a-HfO₂ with 6.7 OH per nm², modified by swapping OH for Cl at 3.3 per nm², recoil ejection of HfCl from the surface, outward-normal kick to the whole HfCl group incl. shared ligands, 5 Hf-O, 1 Hf-Cl and 1 Cl-Hf bonds to the surface, Hf 3.39 Å below the highest atom, 1.19 nm² cell, 0 K by PBEsol on r2SCAN geometries (remark: not checked against measurements; a learned potential made the glass) -> frozen-fragment dissociation energy for loss of neutral HfCl 20.80 eV